Computed values

According to GGA-PBE, a neutral Te-on-Hf antisite in a sheet of Hf2ZrS4Te2 (36-atom cell, from the pure elements) (remark: doubtful: it includes the strain energy of another functional's geometry) has a formation energy of 4.58 eV.
At the HSE06@PBE level, trigonal MgCd2S2Se(11-20) surface in P3m1, No. 156 (4.2 Å thick layer) shows a theoretical energy gap of 3.30 eV.